[HSE06+D3] GaTeBr (Pnma): calculated minimum vertical gap between the valence and conduction bands = 3.08 eV, density ρ = 5.00 g/cm^3, formation energy with respect to competing phases = 8 meV atom⁻¹ [experiment: GaTeBr (phase not stated): density = 4.83 g/cm³]
[HSE] LiAg3Si2O6 (P21): calculated minimum vertical gap between the valence and conduction bands = 2.79 eV